Simulation summary

Q: What does r2SCAN+U, with HSE06's ε∞ give for rhombohedral BeCo₂Al₆O₁₂ (R3̄m, #166)?
A: The static permittivity is 8.6.

Task: estimate the vdW-DF3-opt2 result for Si39P2Se40S39 (P1).
Answer: volume 24.6 Å³ per atom